Computed values

r2SCAN gives B1 Cu1 S2 [P2$_{1}$] a hole effective mass m$_{h}$* at 23° from [100] of 1.5 m_0, a hole eff. mass (b direction) of 1.7 m_0 and a valence-band hole effective mass at an angle of 23° to the reciprocal axis c* of 2.4 m_0.

r2SCAN gives Mn4FeRh5 [P4/mmm] a magnetic moment of 2.16 μB per atom.

r2SCAN gives Ga2 Ge4 Sr3 [C2/m] an elastic tensor component C$_{46}$ of -1.7 GPa.

r2SCAN gives Ga1 Pd3 Sr2 Zn4 [P$\bar{4}$m2] a Drude plasma frequency of 4.75 eV, an rms band velocity at the Fermi level of 6.23 ×10⁵ m/s, a ρλ of 14.6 ×10⁻¹⁶ Ω m², a ħω_p,min of 4.04 eV, a largest intraband plasma frequency of 5.07 eV and a resistivity–mean free path product along the best axis of 12.8 ×10⁻¹⁶ Ω m².

HSE06 predicts that Ag1 Cu1 O8 Re2 [C2/m] has a calculated band gap of 2.14 eV.

r2SCAN predicts that Ir1 S1 Si1 [P2$_{1}$/c] has a conduction-band effective mass of 0.99 m_0.

r2SCAN predicts that Ge1 Hf1 Rh5 [P4/mmm] has a formation enthalpy of -0.57 eV atom⁻¹.

r2SCAN+rVV10 gives C10H12BrNO3S [P21] an elastic tensor component C$_{46}$ of 2.0 GPa.